Simulation summary

According to HSE06, a dangling bond on a Si atom bonded to three N, with S added, near the interface of Si$_3$N$_4$ on the polar orientations of GaN (1.0 Å into the amorphous Si3N4 from interface 2, the N face, (000-1), of GaN against Si3N4) (remark: one site in one model; the site was built around H, so may be tight; a lower structure may be missing; the passivant also bonds to other atoms; its rebonding leaves an atom further out short of a bond; not checked against measurements) has a passivation reaction energy (negative if exothermic) exchanging atoms with orthorhombic S8 (Fermi level at mid-gap of GaN) of 0.33 eV and a passivation reaction energy (negative if exothermic) from H2S, releasing H2 (Fermi level at mid-gap of GaN) of 0.75 eV.